{"compound": "Ca2Ag4Zn3In", "space_group": "P-4m2, tetragonal", "method": "r2SCAN", "reflectance (λ = 450 nm) [%]": 75, "reflectance (λ = 550 nm) [%]": 82, "reflectance (λ = 633 nm) [%]": 84, "reflectance (λ = 650 nm) [%]": 84}
{"compound": "ScZr3Zn8", "space_group": "P3m1", "method": "r2SCAN", "DOS at EF [per eV per atom]": 0.53}
{"compound": "Cs2UBr5F", "space_group": "Cm, monoclinic", "method": "r2SCAN+U", "average QTAIM charge of Cs [e]": 0.88, "average QTAIM charge of U [e]": 2.36, "average QTAIM charge of Br [e]": -0.68, "average QTAIM charge of F [e]": -0.71}
{"compound": "MgRhPt6", "space_group": "P4/mmm, tetragonal", "method": "r2SCAN", "interband ε2 at 3 eV": 12, "interband ε2 at 5 eV": 5.0}
{"compound": "ScMo4", "space_group": "I4/m, tetragonal", "method": "r2SCAN", "interband ε2 at 0.5 eV": 89, "interband ε2 at 0.75 eV": 57, "interband ε2 at 1 eV": 41, "interband ε2 at 1.25 eV": 39, "interband ε2 at 1.5 eV": 42, "interband ε2 at 2 eV": 30}
{"compound": "C4H12Cl2CuN20", "space_group": "P4nc, tetragonal", "method": "r2SCAN+rVV10", "effective density of states for holes at T = 300 K [cm^-3]": 3.6e+20, "separation of the two highest valence bands in the VBM spin channel [eV]": 0.00, "energy spacing ΔE between the α- and β-spin valence-band tops [eV]": 0.41}
{"compound": "K5SbO4Br2", "space_group": "Amm2, orthorhombic", "method": "HSE06", "calculated smallest valence-to-conduction band separation at the same k-point [eV]": 3.82, "calculated Eg^SOC [eV]": 3.62, "calculated smallest direct gap including spin–orbit coupling (SOC) [eV]": 3.76}
{"compound": "Sr2Zn3Al4Ge", "space_group": "P-4m2, tetragonal", "method": "r2SCAN", "3d orbital population per Zn atom (occupied states)": 9.9, "barycentre of the filled part of the Zn 3d band referenced to the Fermi energy [eV]": -7.55, "3p orbital population per Al atom (occupied states)": 2.8, "barycentre of the filled part of the Al 3p band referenced to the Fermi energy [eV]": -2.73, "4s orbital population per Ge atom (occupied states)": 1.4, "barycentre of the filled part of the Ge 4s band referenced to the Fermi energy [eV]": -8.83}